Q: What does r2SCAN give for ScVFe₂ (P4/mmm, tetragonal)?
A: The E_f is 0.0 eV/atom.

Q: What does PBEsol give for RhPdAu₇ (Imm2, orthorhombic)?
A: The V/N is 16 A^3/atom.